Calculated properties

optB88-vdW predicts that Hf3TaN4 in P4/mmm, No. 123 (lattice fixed to that of Hf3ZrN4) has a DOS within ~0.2 eV of EF of 0.321 states/eV per atom.
PBEsol gives β-MoGe2 in I4/mmm, No. 139 (uniaxially strained by -1.6% along [001]) a DOS within ~0.2 eV of EF of 0.192 states/eV per atom, a Fermi-surface average of vF of 4.076 10⁵ m/s, an E(ε) − E(0) of 4.059 meV/atom and a uniaxial tensile stress (negative in compression) of -5.681 GPa.
AM05 predicts that CaLa3 in P-6m2, No. 187 (lattice fixed to that of CaY3) has a DOS within ~0.2 eV of EF of 1.532 states/eV per atom.
LDA predicts that Ca2MnO3 in Immm has a DOS within ~0.2 eV of EF of 0.184 states/eV per atom, a degree of spin polarisation around EF of -16.31 % and a largest local spin magnetic moment μ_spin of 2.909 Bohr magnetons.
rev-vdW-DF2 gives Nb5Cu in Cmmm, No. 65 a DOS within ~0.2 eV of EF of 1.086 states/eV per atom.
AM05 predicts that ZnRhF6 in R-3, No. 148 has a DOS within ~0.2 eV of EF of 0.826 states/eV per atom, a degree of spin polarisation around EF of -94.57 % and a largest local spin magnetic moment μ_spin of 0.677 Bohr magnetons.
SCAN gives C11b Cr2Al in I4/mmm, No. 139 a DOS within ~0.2 eV of EF of 0.721 states/eV per atom and a Fermi-surface average of vF of 3.266 10⁵ m/s.
PBEsol gives NbNi4Al5 in P4/mmm, No. 123 a DOS within ~0.2 eV of EF of 0.381 states/eV per atom, a G_VRH of 79.58 GPa, a modulus of elasticity (Hill average) of 206.4 GPa, a C11 of 241.3 GPa, a C12 of 127.2 GPa and a C13 of 142.9 GPa.